Crystal, Symmetry, Case, Method, Remark, Result
strontium hafnium titanium oxide Sr3HfTiO7, "I4mm, no. 107", "ε = +1.5% along [001], all other strain components zero", DFT (PBEsol), -, "strain energy per atom 2.292 meV per atom; uniaxial stress (+ tensile, − compressive) 3.821 GPa"
β-HGaO2, "Pmn21, no. 31", "(001) biaxial strain, ε_∥ = +2%, ε_⊥ = 0", DFT (r2SCAN), -, strain energy per atom 7.297 meV per atom; mean biaxial stress (tension positive) 7.014 GPa
Co4GeSi3, "R3, no. 146", "(0001) biaxial strain, ε = +2%", PET-OMAD-S (machine-learned potential), -, strain energy per atom 9.958 meV per atom; mean biaxial stress (tension positive) 7.159 GPa
Sc2ZrAs2Se2, Pmmm, +4.5% biaxial strain in the (010) plane, PET-OMat-S (machine-learned potential), -, strain energy per atom 51.95 meV per atom; mean biaxial stress (tension positive) 7.225 GPa
yttrium lutetium ruthenium carbide YLuRu6C4, "P6/mmm, no. 191", "(0001) biaxial strain, ε = +2.25%", SevenNet-l3i5 (machine-learned potential), -, strain energy per atom 16.89 meV per atom; mean biaxial stress (tension positive) 9.439 GPa
In2GaAlS5O, "Cm, no. 8", [010] axis strained uniaxially by -2.4%, DFT (r2SCAN), -, "strain energy per atom 4.789 meV per atom; uniaxial stress (+ tensile, − compressive) -3.309 GPa"
W3Ta3PtAg, Pmmm, "-2.25% biaxial strain in the (001) plane, other dimensions held", DFT (r2SCAN), doubtful, strain energy per atom 31.17 meV per atom
Ge9Si, I-4m2, +0.75% shear strain between [100] and [001], Tersoff (force field), -, strain energy per atom 0.264 meV per atom; τ 0.505 GPa